Within LDA, the (100) surface of MnGe2 [I4/mcm] (11.7 Å film) is found to have a density of states within about 0.2 eV of the Fermi energy of 0.738 states/eV per atom, a degree of spin polarisation around E_F of -8.59 % and a largest local spin magnetic moment μ_spin of 2.908 μB. Within LDA, the B19′ PdTi(010) surface (13.6 Å thick) is found to have a density of states within about 0.2 eV of the Fermi energy of 1.335 states/eV per atom. Ag₄Au₅Ge [P4/mmm, no. 123] was studied in MS1, where its density of states within about 0.2 eV of the Fermi energy equals 0.310 states/eV per atom. Within r2SCAN, the Ni₄Cr(001) surface [I4/m, no. 87] (3.4 Å thick) is found to have a density of states within about 0.2 eV of the Fermi energy of 1.369 states/eV per atom, a degree of spin polarisation around E_F of -52.72 % and a largest local spin magnetic moment μ_spin of 3.842 μB. Within PBEsol, the Al₅Cu₃Co(100) surface [I4̄m2, no. 119] (6.0 Å thick) is found to have a density of states within about 0.2 eV of the Fermi energy of 0.447 states/eV per atom and a largest local spin magnetic moment μ_spin of 0.000 μB. The (100) surface of HfCu2Si2 [I4/mmm] (5.5 Å film) was studied in HLE17 (remark: doubtful), where its density of states within about 0.2 eV of the Fermi energy equals 0.335 states/eV per atom. The (110) surface of B2 ScAg [Pm-3m] (12.0 Å film) was studied in PBEsol, where its density of states within about 0.2 eV of the Fermi energy equals 0.962 states/eV per atom. Within PBEsol, the Al₂Fe₃B₂(110) surface [Cmmm, no. 65] (11.4 Å thick) is found to have a density of states within about 0.2 eV of the Fermi energy of 0.702 states/eV per atom, a degree of spin polarisation around E_F of -4.08 % and a largest local spin magnetic moment μ_spin of 1.541 μB. Within PBEsol, the (010) surface of BiMnSe3 [P21/m] (5.5 Å film) is found to have a density of states within about 0.2 eV of the Fermi energy of 0.417 states/eV per atom, a degree of spin polarisation around E_F of -5.62 % and a largest local spin magnetic moment μ_spin of 3.188 μB. Within PBEsol, the In₄AuPd(101) surface [P4/mmm, no. 123] (3.7 Å thick) (remark: doubtful) is found to have a density of states within about 0.2 eV of the Fermi energy of 0.516 states/eV per atom. BiYLa [I4/mmm, no. 139] was studied in PBEsol, where its density of states within about 0.2 eV of the Fermi energy equals 1.040 states/eV per atom, its G_VRH equals 35.87 GPa, its aggregate Young's modulus Y (VRH) equals 88.90 GPa, its stiffness matrix element C11 equals 91.38 GPa, its stiffness matrix element C12 equals 30.79 GPa and its stiffness matrix element C13 equals 36.90 GPa. Within PBEsol, the Ag₃MgCa₂(101̄0) surface [P3̄m1, no. 164] (8.7 Å thick) (remark: doubtful) is found to have a density of states within about 0.2 eV of the Fermi energy of 0.569 states/eV per atom. A two-dimensional crystal of ReWS₃Se [Cm, no. 8] (layer count 3) was studied in rVV10, where its density of states within about 0.2 eV of the Fermi energy equals 0.491 states/eV per atom. the AlZnZr₂(100) surface [I4/mmm, no. 139] (6.4 Å thick) was studied in r2SCAN, where its density of states within about 0.2 eV of the Fermi energy equals 0.954 states/eV per atom. Within r2SCAN, a (001) slab of Ga₅NiIr₆ (~13 Å thick ({110} of the parent cubic lattice), outermost Ga replaced by Cd) is found to have a density of states within about 0.2 eV of the Fermi energy of 0.447 states/eV per atom, a degree of spin polarisation around E_F of -20.72 % and a largest local spin magnetic moment μ_spin of 1.000 μB. Within HSEsol, the Mn₄CrNb₅(101) surface [P4/mmm, no. 123] (11.9 Å thick) is found to have a density of states within about 0.2 eV of the Fermi energy of 0.397 states/eV per atom, a degree of spin polarisation around E_F of -6.52 % and a largest local spin magnetic moment μ_spin of 4.301 μB. Within HSE06, the Ni₂PtTi₂(100) surface [P4/mbm, no. 127] (6.7 Å thick) is found to have a density of states within about 0.2 eV of the Fermi energy of 0.354 states/eV per atom. Within HSE06, the AlCu₃(112̄0) surface [P3m1, no. 156] (4.0 Å thick) is found to have a density of states within about 0.2 eV of the Fermi energy of 0.366 states/eV per atom. Within r2SCAN, the D022 Al₃Nb(100) surface (5.7 Å thick) is found to have a density of states within about 0.2 eV of the Fermi energy of 0.570 states/eV per atom. Within LDA, the Al₃Ga₂Mg₂(001) surface [C2/m, no. 12] (13.3 Å thick) is found to have a density of states within about 0.2 eV of the Fermi energy of 0.452 states/eV per atom. the Ag₄Pd₅Mg(101) surface [P4/mmm, no. 123] (12.3 Å thick) was studied in rMS-RPBEl, where its density of states within about 0.2 eV of the Fermi energy equals 0.376 states/eV per atom. Within HSE06, the GaZn₂LaGe(100) surface [Imm2, no. 44] (8.5 Å thick) (remark: doubtful) is found to have a density of states within about 0.2 eV of the Fermi energy of 0.376 states/eV per atom. the MgZn2-type Tc₂Sc(101̄0) surface (13.5 Å thick) was studied in r2SCAN, where its density of states within about 0.2 eV of the Fermi energy equals 0.902 states/eV per atom. Within r2SCAN, the AlHf₂C MAX phase(112̄0) surface (6.5 Å thick) is found to have a density of states within about 0.2 eV of the Fermi energy of 0.583 states/eV per atom. the GaZnScCa(110) surface [F4̄3m, no. 216] (7.3 Å thick) was studied in r2SCAN+SOC, where its density of states within about 0.2 eV of the Fermi energy equals 0.573 states/eV per atom. A (100) slab of CuCaP₂ (thickness: approx. 10 Å, indexing: ordered cell) was studied in HSE06 (remark: doubtful), where its density of states within about 0.2 eV of the Fermi energy equals 0.235 states/eV per atom. Within rVV10, a two-dimensional crystal of Ta₂HfTe₆ [C2/m, no. 12] (1-layer) is found to have a density of states within about 0.2 eV of the Fermi energy of 0.672 states/eV per atom. HfGe2 [Cmcm] was studied in r2SCAN, where its density of states within about 0.2 eV of the Fermi energy equals 0.281 states/eV per atom. Within r2SCAN-L, La4Br5Cl [C2/m] is found to have a density of states within about 0.2 eV of the Fermi energy of 0.449 states/eV per atom. the PtLa(110) surface [Fm3̄m, no. 225] (12.6 Å thick) was studied in rev-vdW-DF2, where its density of states within about 0.2 eV of the Fermi energy equals 0.568 states/eV per atom. the Al₃Ni₂Pd(110) surface [P4/mmm, no. 123] (8.2 Å thick) was studied in PBEsol (remark: doubtful), where its density of states within about 0.2 eV of the Fermi energy equals 0.452 states/eV per atom. Within PBEsol, the MoNbCr₂N₄(112̄0) surface [P3m1, no. 156] (4.2 Å thick) is found to have a density of states within about 0.2 eV of the Fermi energy of 0.758 states/eV per atom.